{"formula": "MnTaO5", "sg": "Pnma", "xc": "r2SCAN+U", "net spin moment [μB/atom]": 0.00}
{"formula": "Cl6 Ru1 Tl1", "sg": "R-3m", "xc": "r2SCAN+rVV10", "net spin moment [μB/atom]": 0.00}
{"formula": "titanium(III) oxyfluoride", "sg": "P41212", "xc": "r2SCAN+U", "net spin moment [μB/atom]": 0.33}
{"formula": "Ba1 Cu4 O16 Sr1 V4", "sg": "I-42d", "xc": "r2SCAN+U", "net spin moment [μB/atom]": 0.00}
{"formula": "TlCuF3", "sg": "I4/mcm", "xc": "DFT (r2SCAN)", "net spin moment [μB/atom]": 0.00}
{"formula": "Mn1 Mo1 Ta2", "sg": "Fm-3m", "xc": "DFT (r2SCAN)", "net spin moment [μB/atom]": 0.16}
{"formula": "Pu2Se3", "sg": "Pnma", "xc": "r2SCAN+rVV10", "net spin moment [μB/atom]": 2.00}
{"formula": "Cd1 Cl6 Ir1", "sg": "C2", "xc": "r2SCAN+rVV10", "net spin moment [μB/atom]": 0.12}
{"formula": "C4H14CuK2N6O8", "sg": "P21/c", "xc": "r2SCAN+rVV10", "net spin moment [μB/atom]": 0.03}
{"formula": "Ag3NiBr2F6", "sg": "C2/m", "xc": "r2SCAN+U", "net spin moment [μB/atom]": 0.00}
{"formula": "Co1 Hf1 Te2", "sg": "Cmce", "xc": "r2SCAN+rVV10", "net spin moment [μB/atom]": 0.00}
{"formula": "Ni3 Pd2 Ti4", "sg": "C2/m", "xc": "DFT (r2SCAN)", "net spin moment [μB/atom]": 0.28}